Computed values

Within DFT (r2SCAN), the Ga(i) defect in gallium monophosphide (GaP) (q = +1) (remark: such values missed their lab check, which had only other elements) is found to have an initial-state Ga 2p core-level binding energy shift relative to the pristine crystal for an atom 0.0 Å from the defect center of -0.09 eV, a mean initial-state Ga 2p binding energy shift of 4 atoms at 2.6 Å from the defect centre, relative to the pristine crystal of 0.63 eV, a mean initial-state P 2p binding energy shift of 6 atoms at 2.8 Å from the defect centre, relative to the pristine crystal of 0.53 eV and a mean initial-state Ga 2p binding energy shift of 5 atoms at 4.5 Å from the defect centre, relative to the pristine crystal of 0.27 eV.
An O atom (bonded to 1 In, 1 Ga and 1 Zn; 3.91 Å from the defect) at interstitial H (charge -1; as H on metal; nearest metals In at 1.8 Å, Zn at 1.8 Å, In at 2.8 Å, Zn at 2.8 Å and Zn at 3.0 Å) in amorphous In-Ga-Zn oxide (In:Ga:Zn = 3:1:2) was studied in DFT (r2SCAN) (remark: such values missed their lab check; a learned potential made the glass; usually not the lowest form at this charge; includes a lasting rearrangement of the glass), where its C_Q(¹⁷O) equals 4.33 MHz and its EFG asymmetry parameter η equals 0.28.
Within optB88-vdW//rev-vdW-DF2, SiN adsorbed on Si-terminated TaSi2(10-12) (remark: the same calculation in rev-vdW-DF2 missed its lab check) is found to have a formation energy relative to NH3(g), SiH4(g) and H2(g) of -1.17 eV.
The reaction O-H* + RuO4 → O-RuO3(OH)* at a full inhibitor layer of (dimethylamino)trimethylsilane (bound by SiMe3(NMe2) + H* → SiC3H9* + C2H7N; 2.8 per nm²), less one molecule per cell, on a-SiO2 with an OH site density of 4.1 sites/nm² (lateral cell area 1.45 nm², under 10 Pa of gas) was studied in transition-state theory on r2SCAN+rVV10 (remark: not checked against measurements; one patch of a glass that a learned potential made; the slab has a lower form; with estimated vibrations), where its log10 A (s⁻¹), reaction from the adsorbed state, 250 °C equals 11.2 and its log10 of the forward rate constant from the adsorbed state (s⁻¹) at 250 °C equals -1.5.
An O atom (bonded to 3 In and 1 Zn; 2.71 Å from the defect) at an O vacancy holding one H (charge -1; as H on metal; the missing O was bonded to 2 In, 1 Ga and 1 Zn; nearest metals In at 1.5 Å, In at 1.8 Å, In at 2.6 Å, In at 2.8 Å and Ga at 3.4 Å) in amorphous In-Ga-Zn-O (In:Ga:Zn = 2:3:1) was studied in DFT (r2SCAN) (remark: such values missed their lab check; a learned potential made the glass; metals trap two of the electrons, and in HSE06 such forms are almost never as stable as charge +1), where its C_Q(¹⁷O) equals -2.38 MHz and its EFG asymmetry parameter η equals 0.17.
A C atom (in C6H18N3Ti; bonded to 3 H and N; C-N 1.46 Å; one of 5 alike) of the adsorbed product of the step Ti(NMe2)4 → Ti(NMe2)3* + NMe2* on bare Mo(110) (coverage 0.89 per nm²) was studied in RPBE ΔSCF on r2SCAN+rVV10 geometries (remark: not checked against measurements; the product may have lower forms), where its XPS chemical shift of C 1s relative to carbon bonded to 3 H and N in gaseous tetrakis(dimethylamido)titanium, corrected by adding the adsorbate-free substrate's work function equals -0.75 eV.
cyclo-CH2CH2CHCHCH adsorbed on the Co/Si-terminated CoSi2(110) surface was studied in RPBE//rev-vdW-DF2 (remark: the same calculation in rev-vdW-DF2 missed its lab check), where its formation energy relative to CH4(g) and H2(g) equals 5.83 eV.
Within HSE06 (partly with r2SCAN force constants) + T-matrix and Boltzmann transport, the Al(Ge) defect in germanium (Ge) (1×10²⁰ cm⁻³ of defects in the -1 charge state, neglecting phonon-carrier scattering) (remark: the same calculation in r2SCAN missed its lab check on dopants that give free carriers) is found to have a mode-averaged phonon-defect scattering rate at 0.5 THz with only the interatomic force constants (IFCs) perturbed of 0.0060 ns⁻¹, a mode-averaged phonon-defect scattering rate at 1 THz with only the interatomic force constants (IFCs) perturbed of 0.11 ns⁻¹, a mode-averaged phonon-defect scattering rate at 1.5 THz with only the interatomic force constants (IFCs) perturbed of 0.78 ns⁻¹, a mode-averaged phonon-defect scattering rate at 2 THz with only the interatomic force constants (IFCs) perturbed of 11 ns⁻¹, a mode-averaged phonon-defect scattering rate at 3 THz with only the interatomic force constants (IFCs) perturbed of 14 ns⁻¹ and a mode-averaged phonon-defect scattering rate at 4 THz with only the interatomic force constants (IFCs) perturbed of 4.6 ns⁻¹.
MgIn3 [Pm-3m] (r2SCAN structure) was studied in LAK + Boltzmann transport with a constant relaxation time (remark: the same calculation in r2SCAN missed its lab check on Hall coefficients for a constant mean free path; the mean Hall coefficient's sign depends on the scattering that is assumed), where its ordinary Hall coefficient R0 in the weak-field limit at 295 K (negative for electron-like carriers) equals -0.046 ×10⁻¹⁰ m³/C.
An O atom (bonded to 4 In; 3.28 Å from the defect) at interstitial H (charge -1; as a hydroxyl; nearest metals Zn at 2.6 Å, In at 2.8 Å, In at 2.9 Å, In at 3.1 Å and In at 3.1 Å) in amorphous In-Ga-Zn-O (In:Ga:Zn = 5:1:3) was studied in DFT (r2SCAN) (remark: not checked against measurements; a learned potential made the glass; metals trap two of the electrons, and in HSE06 such forms are almost never as stable as charge +1; includes a lasting rearrangement of the glass; without the cell's charged background, about 0.2 eV higher per unit of positive charge; with the core hole its sign may differ), where its initial-state O 1s core-level shift (CLS) from the mean O binding energy in the defect-free film equals -0.60 eV and its initial-state O 1s core-level shift (CLS) from the same atom's binding energy in the pristine structure equals 0.01 eV.
Within r2SCAN+rVV10, polar orthorhombic (Pca21) ZrO2 with Mg on 3.12% of the cation sites and compensating vacancies on 1.56% of the O sites (stress-free, one quasi-random Zr31MgO63 cell) is found to have an effective number of nearest neighbors of Mg of 5.5, an average bond length of Mg of 2.107 angstrom, an effective number of nearest neighbors of Zr of 6.7, an average bond length of Zr of 2.143 angstrom, an effective number of nearest neighbors of O of 3.4 and an average bond length of O of 2.141 angstrom.
Within B2GP-PLYP-D3(BJ)//ωB97X-D3(BJ), the gas-phase dissociative electron attachment e⁻ + GaMe2(CH2tBu) → GaMe(CH2tBu) + CH3⁻ (remark: not checked against measurements) is found to have a thermochemical reaction threshold ΔE(0 K) of 3.20 eV.
Within r2SCAN+rVV10, the reaction OH(surface) + HF(g) → F(surface) + H2O(g) on rearranged configuration of the OH-covered amorphous Al2O3 surface after exchange of 5.4 OH groups per nm² for F (periodic surface cell, 1.11 nm² in area) (remark: not checked against measurements; a rebuilt layer, which a real surface needn't reach; one patch of a glass that a learned potential made) is found to have a mean energy change of the reaction on going from zero to this coverage of -0.44 eV and a coverage-averaged reaction energy, 3.6 nm⁻² → this coverage of -0.24 eV.
An O atom (bonded to 1 In and 3 Zn at 1.94 to 2.21 Å) in amorphous In-Ga-Zn oxide (In:Ga:Zn = 1:1:4) (defect-free, quenched sample 3) was studied in LAK on r2SCAN geometries (remark: such values missed their lab check; a learned potential made the glass; the sign means little, as η is near 1), where its C_Q(¹⁷O) equals -2.49 MHz.
Within r2SCAN+rVV10, a free-standing (111) film of 5 cation layers cut from monoclinic (P21/c) HfO2 (with 1 × (O added as a peroxide) on each face per 49 Å² cell) (remark: not checked against measurements) is found to have an avg. cation Bader charge, cation layer no. 1 from surface, avg. of both faces of 2.63 e, an avg. cation Bader charge, cation layer no. 2 from surface, avg. of both faces of 2.65 e and an avg. cation Bader charge, cation layer no. 3 from surface, avg. of both faces of 2.65 e.
The B(N) defect in sinoite (disilicon dinitride oxide) was studied in hybrid DFT (HSE06), where its closest boron–silicon distance, charge state -1 equals 1.84 angstrom, its distance of the B atom from the lattice site, charge -1 equals 0.38 angstrom, its closest boron–silicon distance, charge state -2 equals 1.81 angstrom and its distance of the B atom from the lattice site, charge -2 equals 0.57 angstrom.
Within ωB97M-V/SMD//B3LYP-D4, the aqueous cleavage of the Si-N bond of Si(OSi(OH)3)(OH)2-NHSiH3 (a cluster model of nitride with silica on it) by HF2⁻ (with 3 extra explicit water molecules and 1 M etchant, via an associative route) (remark: this method missed its lab check) is found to have an E_elec(RC) rel. to isolated reactants of -73.5 kJ/mol, an electronic energy of the first saddle point (Si–F bond formation) measured from the separated reactants of -50.4 kJ/mol, a first-intermediate (adduct) electronic energy relative to the free reactants of -72.6 kJ/mol, an Eel(TS2, 2 H transfers) − Eel(separated reactants) of -36.4 kJ/mol, an INT2 (adduct) electronic energy relative to infinitely separated reactants of -112.5 kJ/mol and a relative electronic energy of TS3 (Si-N scission, separated reactants set to zero) of -95.3 kJ/mol.
zincblende GaN with 2.08% of the cations replaced by Be and 2.08% of the anions by O (0 GPa, Ga47BeN47O quasirandom supercell, single configuration) was studied in DFT (r2SCAN) (remark: not checked against measurements), where its a-axis lattice constant equals 4.490 angstrom.
Ru(C6H6)(chd) adsorbed on Al-terminated RuAl(100) (chd: 1,3-cyclohexadiene) was studied in optB88-vdW//rev-vdW-DF2 (remark: the same calculation in rev-vdW-DF2 missed its lab check on binding energies), where its adsorption Gibbs free energy ΔG_ads(T, p) at T = 200 °C and p = 10 Pa, harmonic approximation equals 0.58 eV, its adsorption Gibbs free energy ΔG_ads(T, p) at T = 300 °C and p = 10 Pa, harmonic approximation equals 0.85 eV and its adsorption Gibbs free energy ΔG_ads(T, p) at T = 400 °C and p = 10 Pa, harmonic approximation equals 1.11 eV.
Ta (single atom) / free-standing pristine 1L 1T-HfSe2 (activated state for permeation through the membrane) was studied in r2SCAN+rVV10, where its energy penalty for distorting the sheet equals 4.96 eV.
a Pca2_1 ZrO2(111) ferroelectric capacitor with N-terminated VN(111) electrodes under short-circuit boundary conditions (6 cation planes thick, rock-salt VN strained to fit the film, abrupt single-domain model, polarization counted from cubic fluorite, at the interface that the polarization points away from) was studied in r2SCAN+rVV10 (remark: not checked against measurements; the electrode is strained by up to 6.5%; an electrode reconstructed), where its N_contacts/A for O(film)–V(electrode) equals 4.4 per nm², its min. contact length (film O to electrode V) equals 1.82 angstrom, its average O–V contact length (O in the film, V in the electrode) equals 1.88 angstrom, its N_contacts/A for Zr(film)–V(electrode) equals 10.9 per nm², its min. contact length (film Zr to electrode V) equals 3.34 angstrom and its average Zr–V contact length (Zr in the film, V in the electrode) equals 3.52 angstrom.
Within PBEsol on r2SCAN geometries, slip by [001] on (110) in nickel monoaluminide (NiAl) [Pm-3m, no. 221] (in-plane biaxial strain of +2% (positive = tensile)) (remark: not checked against measurements) is found to have an unstable SFE with both in-plane and out-of-plane relaxation of 733 mJ/m².
a shorted capacitor of polar (Pca21) Hf0.5Zr0.5O2 (001) between W(110) electrodes (8 cation planes thick, ordered alloy, bcc W strained to fit the film, abrupt single-domain model, polarization counted from cubic fluorite, with Ta in place of all the outermost cations and 1/2 O added for each outermost cation at its top interface, at the bottom electrode) was studied in TASK on r2SCAN+rVV10 geometries (remark: the same calculation in r2SCAN+rVV10 missed its lab check; includes any change in the interface's bonding), where its Φn(P away from electrode) − Φn(P toward electrode) equals -0.49 eV.
A Zn atom (bonded to 5 O at 1.95 to 2.18 Å) in amorphous Ga-Zn oxide (Ga:Zn = 5:1) (defect-free, quenched sample 1) was studied in DFT (r2SCAN) (remark: such values missed their lab check; a learned potential made the glass), where its electric quadrupole interaction constant C_Q(⁶⁷Zn) equals 21.2 MHz and its EFG asymmetry parameter η equals 0.49.
Within r2SCAN+rVV10, a free-standing ZrO2 slab (parent phase: polar orthorhombic Pca21, orientation: (100), cation layers: 6) (polar c axis, optimized in-plane lattice constants, as-cut surface areas used, unpassivated) (remark: not checked against measurements; the film left that phase as it relaxed, and what it became depends on the search; the k-mesh can miss a band edge) is found to have a mean ionization potential (IP) of the top and bottom surfaces of 8.31 eV, an E_vac − E_CBM averaged over both faces of 3.89 eV and a computed band-gap energy (counting any surface states) of 4.4 eV.
monoclinic (P21/c) Hf0.5Zr0.5O2 with La on 12.5% and Ce on 6.25% of cation sites and compensating vacancies on 3.12% of O sites (0 GPa, Hf13Zr13La4Ce2O62 quasirandom supercell, single configuration) was studied in DFT (r2SCAN) (remark: not checked against measurements), where its average high-frequency dielectric constant ε∞ equals 4.75.
Within PBE0-D3(BJ), the gas-phase reaction TiF4(SMe2) → TiF4 + Me2S (remark: not checked against measurements) is found to have a bond-breaking enthalpy at 298 K of 51.4 kJ/mol and a ΔrS(298 K, 1 bar) of 142 J/(mol K).
Within optB88-vdW//rev-vdW-DF2, the NH* + O* → OH* + N* step on the Si-terminated (110) facet of Mo5Si3 (remark: the same calculation in rev-vdW-DF2 missed its lab check) is found to have an activation barrier with respect to the separately adsorbed reactants of 1.99 eV.
The antiphase boundary on (110) in gallium monoarsenide (GaAs) [F-43m, no. 216] (after in-plane rigid-body translation from the ideal structure, 3% tensile strain normal to the plane, including work against the constant stress) was studied in LDA on r2SCAN geometries (remark: not checked against measurements), where its planar fault energy equals 415 mJ/m².
Within DFT (r2SCAN), elemental ruthenium (Ru) [P63/mmc, no. 194] (under uniaxial tension along [10-11], all other stress components relaxed) is found to have a small-strain Young's modulus of 505 GPa.
CH3CH adsorbed on C49 TiSi2(021) with Si termination (a < c < b setting) was studied in r2SCAN+rVV10//rev-vdW-DF2 (remark: the same calculation in rev-vdW-DF2 missed its lab check), where its formation energy relative to CH4(g) and H2(g) equals 1.41 eV.
Within DFT-PBEsol, interstitial F in a stack of monoclinic HfO2(010) between Pt(111) electrodes (1.9 Å from the electrode's outer plane at interface 1, 9.4×10¹³ per cm²) (remark: one site in one model; only its sign was checked against measurements) is found to have a ΔSBH for electrons (positive = increase in effective work function) of 0.07 eV.